At the LDA level, AlInCuCo (P4mm) shows a net magnetic moment μ of 0.08 Bohr magnetons per atom.

According to HSEsol, a 2D sheet of HfS2 (with the lattice vectors of TiS2) has a calculated Eg (direct) of 2.239 eV.

According to HSE06@PBE, CdSn5O6 (Cm) has a calculated Eg (direct) of 1.881 eV.

According to PBE0, SnLi2N2 (P-3m1) ([0001], [1-100] shear strain component = +3.38%) has a calculated Eg (direct) of 4.131 eV.

At the PET-MAD-S 1.6 (machine-learned potential) level, SnAlBa (P-6m2) (with the lattice vectors of BaAlGe) shows a lowest ω_opt(Γ) (< 0 if imaginary) of -76.05 1/cm.

At the GGA-PBE level, SiO2 (Pna21) ((001)-plane biaxial strain: +3%) shows a length of lattice vector a of 5.287 Å, a length of lattice vector b of 7.323 Å, a c-axis lattice parameter of 5.072 Å, a volumetric mass density of 2.032 g/cm3, an average nearest-neighbour interatomic distance of 1.626 Å and a shortest bond length from Si to its first coordination sphere of 1.625 Å. Experiment gives unstrained SiO2 (hexagonal quartz-like) a density of 2.65 g/cm³.

According to LAK, ordered Zr0.5Ti0.5Si (Pmmm) (at 3 GPa) has a calculated bandgap of 0.00 eV.

At the r²SCAN level, Zn2HfBa (P4/mmm) (uniaxially strained by +2% along [110]) shows a DOS within ~0.2 eV of EF of 0.559 states/eV per atom and a σ (uniaxial, tension positive) of 1.842 GPa.

At the GFN1-xTB (tight binding) level, MoTiS2Se2 (P-6m2) (remark: without LO-TO splitting) shows an ω_max(Γ) of 344 1/cm.

According to GGA-PBE, rutile TiO2 (P42/mnm) ((001)-plane biaxial strain: -3%) has a length of lattice vector a of 4.507 Å, a c-axis lattice parameter of 3.030 Å, a volumetric mass density of 4.311 g/cm3, an average nearest-neighbour interatomic distance of 1.938 Å, a shortest bond length from O to its first coordination sphere of 1.938 Å and a longest O–X distance (X = first-shell neighbor) of 1.963 Å. Experimentally, unstrained TiO2 (rutile, P42/mnm) has a density of 4.2 g/cm³ (293 K). Experimentally, unstrained TiO2 (tP6, P42/mnm) has a = 4.59 Å.

At the GGA-PBEsol level, Mn3Co2IrGe6 (Cmmm) shows a formation energy from the elements of -0.19 eV/atom.

According to GGA-PBEsol, Al8C4S3O (R3m) has a calculated bandgap of 0.30 eV.

At the PBE+D3 level, ordered Zn0.5Hg0.5Se0.5Te0.5 (Pmm2) ((100)-plane biaxial strain: -0.5%) shows a mean atomic volume of 28.4 Å³/atom.

According to GGA-PBEsol, NbTiO4 (Cmmm) has a formation energy from the elements of -2.89 eV/atom.

At the HSE06@PBE level, perovskite KMgF3 (Pm-3m) (+2% biaxial strain in the (001) plane) shows a calculated bandgap of 9.30 eV.

At the GGA-PBE level, ordered Ge0.5Si0.5O2 (P63) ((0001)-plane biaxial strain: -2%) shows a length of lattice vector a of 5.034 Å, a c-axis lattice parameter of 8.999 Å, a volumetric mass density of 2.770 g/cm3, an average nearest-neighbour interatomic distance of 1.644 Å, a shortest bond length from O to its first coordination sphere of 1.614 Å and a longest O–X distance (X = first-shell neighbor) of 1.749 Å.